Ge5Si3 in R3m, +2.25% uniaxial strain along [0001] by DFT-PBE → me* 0.17 mₑ
WMoS4 in Pm, #6, +2.25% (001) biaxial strain by DFT (LDA) → me* 0.56 mₑ
CaC2-type barium peroxide, +1.6% biaxial strain parallel to (100), zero out-of-plane strain by PBE0@PBE → calculated band gap Eg 4.67 eV
Ga2PAs in P3m1, #156, at the lattice parameters of In2PAs by hybrid DFT (HSE06) → calculated band gap Eg 0.16 eV [experiment: unstrained GaP0.5As0.5 (alloy, F-43m): band gap = 2.05 eV]
ScAg2 in I4/mmm by DFT-PBEsol → cell volume per atom 18.0 A^3/atom
PdAl2 in Fm-3m, #225 by rSCAN → cell volume per atom 17.1 A^3/atom
In2AlPAs2 in Imm2, #44 by rev-vdW-DF2 (remark: doubtful: the gap is so narrow that the bands may be inverted) → me* 0.03 mₑ
h-boron nitride in P6_3/mmc, #194, +1.5% [1-100] uniaxial strain by rev-vdW-DF2 → ΔE vs. the undeformed cell 5.054 meV atom⁻¹, uniaxial normal stress (compression negative) 12.25 GPa
Sc2Ga2SbN5 in I-4m2, #119 by DFT (r2SCAN) → me* 2.06 mₑ
AuIn2 in R3m, #160 by vdW-DF-cx → density of states N(E) averaged over approximately EF ± 0.2 eV 0.437 states/eV per atom, mean carrier speed at the Fermi energy 10.58 10⁵ m/s
TiGeO4 in Cmmm, #65 by DFT-PBEsol → cell volume per atom 10.1 A^3/atom
HfZrN2O in Cm, #8 by DFT (LDA) (remark: doubtful) → me* 1.74 mₑ
Ti4CoAl7 in Imm2, -1.5% biaxial strain in the (001) plane by SevenNet-l3i5 (machine-learned potential) → ΔE vs. the undeformed cell 2.701 meV atom⁻¹, mean in-plane stress (negative in compression) -1.942 GPa
Cd2Bi in P6/mmm, #191 by DFT (LDA) (remark: doubtful) → density of states N(E) averaged over approximately EF ± 0.2 eV 0.556 states/eV per atom, mean carrier speed at the Fermi energy 8.311 10⁵ m/s
Ge3SiO8 in C2, +2% biaxial strain in the (001) plane by GW (G0W0@PBE) → calculated lowest direct band-gap energy E_dir 6.743 eV
NaGe3P3 in Pmc2_1, #26, -2% (001) biaxial strain by DFT-PBE (remark: doubtful) → hole eff. mass (directional harmonic avg.) 0.794 mₑ
vacancy-ordered double perovskite cesium tellurium chloride in Fm-3m, #225, -1.6% [110] uniaxial strain by PET-MAD-S 1.6 (machine-learned potential) → ΔE vs. the undeformed cell 0.506 meV atom⁻¹, uniaxial normal stress (compression negative) -0.312 GPa
Mn2SeTe in P-4m2, #115 by DFT-PBE (remark: not the ground state) → lowest optical-branch frequency at the BZ center (negative for an imaginary mode) 65.24 1/cm
Al6PAs3Sb2 in P3m1, #156 by MACE-MPA-0 (machine-learned potential) → B0 69 GPa
Ba2HfZrO6 in P4/mmm, #123 by PET-MAD-S 1.6 (machine-learned potential) → B0 157 GPa
BaSnN2C2S2Cl2 in Pm, #6, -0.8% (001) biaxial strain by DFT-PBEsol (remark: doubtful) → hole eff. mass (directional harmonic avg.) 0.914 mₑ
InGaTe2 in P-6m2 by PBE+D3(BJ) → density 5.618 g/cc, average nearest-neighbor distance 2.694 Å, a-axis lattice constant 4.198 Å, c lattice constant 17.03 Å, average distance from the Te site to its 3 nearest neighbors 2.774 Å
C3Si in P3m1, #156, shear strain of +3.6% between the [0001] and [1-100] directions by PET-MAD-S 1.6 (machine-learned potential) → ΔE vs. the undeformed cell 7.590 meV atom⁻¹, shear stress 8.249 GPa
NiAlF5 in C2/m, #12, +0.8% (001) biaxial strain by DFT-PBEsol → cell volume per atom 11.5 A^3/atom